First-principles data

According to DFT (r2SCAN), Ge at the Ga position in Ca₂IrGaO₆ in C2/m, no. 12 (1 in 4) has a unit-cell parameter a of 9.353 angstrom, a b-axis lattice constant of 5.393 angstrom, a c of 5.452 angstrom, an average distance from the dopant site to its 6 nearest neighbors of 1.906 angstrom and a lattice volume change on a per-atom basis of -0.461 %.